First-principles data

crystal; symmetry; case; method; remark; result
CuCdGaS3; Cm; -; DFT (PBEsol); -; average volume per atom 20 A^3/atom
Pd4GeSi; P4/mmm; -; DFT (r2SCAN); -; (ρλ)_c 6.873 10⁻¹⁶ Ω m²
AuMnS2; R-3m; using the AuCoS2 cell parameters; DFT (LDA); -; "density of electronic states g(E) within roughly 0.2 eV on either side of the Fermi level 0.307 states/eV per atom; average v_F 1.995 10⁵ m/s; degree of spin polarisation around E_F -74.61 %; highest spin moment of any atom 1.859 Bohr magnetons"
Lu3NbN4; Cmmm; -; DFT (r2SCAN); -; average volume per atom 12 A^3/atom
ZrMoSe3Te; P3m1; +4.5% shear strain between [1-100] and [0001]; hybrid DFT (HSE06); -; calculated electronic band gap 0.0 eV
Cs2NaScH6; Fm-3m; -; DFT (LDA); -; "lowest zone-centre optic mode frequency (negative when imaginary) 74.15 1/cm; direction-averaged optical dielectric constant 4.014; polarization-averaged long-wavelength refractive index 2.003; refractive index difference n_e − n_o 0.000"
TiPtSi; F-43m; at p = 12 GPa; DFT (PBEsol); -; calculated minimum vertical band gap 1.754 eV
half-Heusler HfRhAs; -; -; DD-r2SCANH; -; calculated minimum vertical band gap 0.983 eV
BaSr4Ca; P4/mmm; -; DFT (r2SCAN); without LO-TO splitting; top zone-centre optical mode 130 1/cm
Ag2Al2S2TeSe; P1; -; DFT (PBEsol); -; incompressibility 62 GPa
BaAu2SnTe4; I222; -; LC-ωPBE; -; average volume per atom 35 A^3/atom
spinel zinc gallium oxide; Fd-3m; -1.5% [110] uniaxial strain; B1WC; -; calculated minimum vertical band gap 4.279 eV
K2LiIrBr6; P-3m1; -; PET-OMat-S (machine-learned potential); -; average volume per atom 32 A^3/atom
B2CSe; I-42d; -; DFT (PBEsol); -; lowest zone-centre optic mode frequency (negative when imaginary) 239.6 1/cm
In5Sn; Cmmm; -; BEEF-vdW; -; calculated electronic band gap 0.0 eV
Cu2HgBrCl2I; P1; +1.6% equibiaxial strain in (001), other strain components zero; hybrid DFT (HSE06); -; lowest zone-centre optic mode frequency (negative when imaginary) 32.18 1/cm